Formula, Symmetry, Case, Method, Formation energy [eV/atom]
tetragonal PtBaSi₃, I4mm, -, DFT-r2SCAN, -0.6
hexagonal MoScN₂, P6₃/mmc, -, DFT-r2SCAN, -1.2
monoclinic CaGe₅P₆Se₁₈, Pc, -, r2SCAN+rVV10, -0.3
triclinic Al₂CuSi₂As₅, P1, -, DFT-r2SCAN, -0.3
hexagonal ZrNiS₂, P6₃mc, ISPIN = 1, r2SCAN+rVV10, -1.4
cubic Sc₆Zr₂C₆NH, Fm-3m, -, DFT-PBEsol, -0.8
Hf₂BTe MAX phase, -, -, r2SCAN+rVV10, -0.9
orthorhombic Ga₂Be₂Nb₃Si₂, Immm, -, DFT-r2SCAN, -0.5